crystal & symmetry & system & functional & remark & result \\
\hline
SnPtZn & F$\bar{4}$3m & - & PET-MAD-S 1.6 (machine-learned potential) & - & lowest optical phonon frequency at Γ (imaginary shown as negative) 134.2 cm⁻¹ \\
C3Si2 & I41/amd & - & MACE-MPA-0 (machine-learned potential) & - & lowest optical phonon frequency at Γ (imaginary shown as negative) 109.7 cm⁻¹ \\
LuAcNa$_2$S$_4$ & P2/m & at the lattice parameters of Na$_2$AcLuSe$_4$ & MACE-MPA-0+D3(BJ) (machine-learned potential) & - & lowest optical phonon frequency at Γ (imaginary shown as negative) 53.91 cm⁻¹ \\
Ti$_2$Pt$_2$GePb & R3m & - & DFT-LDA & - & lowest optical phonon frequency at Γ (imaginary shown as negative) 73.43 cm⁻¹ \\
Zn$_4$MgS$_3$Se$_2$ & R3m & uniaxial strain ∥ [1$\bar{1}$00]: +2.4% & r2SCAN meta-GGA & - & lowest optical phonon frequency at Γ (imaginary shown as negative) 40.00 cm⁻¹ \\
Cd$_2$Si$_2$PSb$_3$ & C2 & - & HSE06 hybrid DFT & - & lowest optical phonon frequency at Γ (imaginary shown as negative) 44.49 cm⁻¹ \\
TaAlBa$_2$O$_6$ & Fm$\bar{3}$m & - & r2SCAN meta-GGA & - & lowest optical phonon frequency at Γ (imaginary shown as negative) 140.6 cm⁻¹; average high-frequency dielectric constant 4.313; static refractive index n(0) averaged over directions 2.077; extraordinary minus ordinary refractive index 0.000 \\
Cr$_2$S$_3$Se & P3m1 & at 4 GPa & PET-MAD-S 1.6+D3(BJ) (machine-learned potential) & - & lowest optical phonon frequency at Γ (imaginary shown as negative) 49.14 cm⁻¹ \\
Ag$_3$SO$_4$F & P$\bar{4}$3m & - & r2SCAN meta-GGA & - & lowest optical phonon frequency at Γ (imaginary shown as negative) 28.65 cm⁻¹ \\
BeHgMgS$_3$ & Imm2 & -4.5% equibiaxial strain in (001) & HSE06 hybrid DFT & - & lowest optical phonon frequency at Γ (imaginary shown as negative) 32.17 cm⁻¹ \\
BiLa$_6$Se$_{12}$ & R$\bar{3}$ & - & r2SCAN meta-GGA & - & lowest optical phonon frequency at Γ (imaginary shown as negative) 44.54 cm⁻¹ \\
SrMn2Sb2 & P-3m1 & +2% biaxial strain in the (0001) plane & DFT (PBEsol) & not the ground state & lowest optical phonon frequency at Γ (imaginary shown as negative) -31.94 cm⁻¹ \\